Task: estimate the LDA result for ordered YTe$_{0.5}$S$_{0.5}$ (R3m) (remark: without LO-TO splitting).
Answer: ω$_{max}$(Γ) 325 cm-1

Task: estimate the MACE-MPA-0 (machine-learned potential) result for TaNb4N5 (R-3m) (remark: without LO-TO splitting).
Answer: ω$_{max}$(Γ) 462 cm-1

Q: What does PBEsol give for ordered Ga$_{0.2}$Al$_{0.8}$N (I-4) (under uniaxial strain of +3% in the [110] direction, other dimensions fixed) (remark: without LO-TO splitting)?
A: The ω$_{max}$(Γ) is 694 cm-1.

Task: estimate the HSE06 result for CaNiO$_3$ (Pm-3m) (remark: doubtful; without LO-TO splitting).
Answer: ω$_{max}$(Γ) 572 cm-1

Task: estimate the PBEsol result for Tl2TeO4 (I4/mmm) (remark: without LO-TO splitting).
Answer: ω$_{max}$(Γ) 688 cm-1

Q: What does PBEsol give for PaAsTe (P4/nmm) (remark: without LO-TO splitting)?
A: The ω$_{max}$(Γ) is 189 cm-1.

Q: What does PET-MAD-S 1.6+D3(BJ) (machine-learned potential) give for MgLa2Te4 (R-3m) (remark: without LO-TO splitting)?
A: The ω$_{max}$(Γ) is 213 cm-1.

Q: What does SevenNet-l3i5 (machine-learned potential) give for SbB4N5 (I-4) (remark: without LO-TO splitting)?
A: The ω$_{max}$(Γ) is 938 cm-1.